Simulation summary

With rev-vdW-DF2, we obtain for trigonal Hf2Sn3S6Se4 (space group No. 156) (at 3 gigapascals) a mean electron effective mass of 0.48 m_e.
With PBEsol, we obtain for CsCuF6 (space group R-3) (remark: doubtful) a mean electron effective mass of 2.93 m_e.
Calculations on orthorhombic aluminium tetraoxycarbide (space group No. 36) ([010], [100] shear strain component = +2.25%) with MGGAC yield a mean electron effective mass of 0.41 m_e.
Calculations on orthorhombic carbon disulphide (space group No. 62) with MVS (remark: doubtful) yield a mean electron effective mass of 1.51 m_e.
With TM, we obtain for rhombohedral NbSeSH (space group No. 160) (-1.5% uniaxial strain parallel to [11-20]) (remark: doubtful) a mean electron effective mass of 0.66 m_e.
Calculations on BeZn3SeTe3 (space group Amm2) with HSE06 yield a mean electron effective mass of 0.16 m_e.
Calculations on rhombohedral K2CdSnI6 (space group No. 146) (+1% biaxial strain parallel to (0001)) with HSE06 yield a mean electron effective mass of 0.35 m_e.
With r2SCAN, we obtain for tetragonal SrPbIn2Al2Te8 (space group No. 89) a mean electron effective mass of 0.19 m_e.
Calculations on rhombohedral ZrTiSnS6 (space group No. 146) with LDA (remark: doubtful: the gap is so narrow that the bands may be inverted) yield a mean electron effective mass of 0.70 m_e.
Calculations on CH3N3O2Se (space group P-1) (+0.8% biaxial strain in the (010) plane) with r2SCAN+D3(BJ) (remark: doubtful) yield a mean electron effective mass of 3.41 m_e.
Calculations on triclinic C18H12N2O2 (space group No. 2) with r2SCAN+D3(BJ) yield a mean electron effective mass of 4.63 m_e.
Calculations on C6H6N2O2Se (space group P-1) with r2SCAN+D3(BJ) yield a mean electron effective mass of 2.35 m_e.